Compound  Symmetry  Functional  Compression modulus [GPa]
Br5CaLi  #62  r2SCAN  13